Computed values

According to r²SCAN, Ni2Sb3P [Pm] has a volume per atom of 19.2 Å3/atom.

At the r2SCAN+rVV10 level, KLaS4Si [#4] shows a volume per atom of 25.4 Å3/atom.